Compound & Symmetry & Theory & Incompressibility [GPa] \\
\hline
monoclinic Nb$_2$HfMgN$_4$ & P2/m, monoclinic & r²SCAN & 270 \\
tetragonal InZnSc$_2$ & P4/mmm, tetragonal & r²SCAN & 78 \\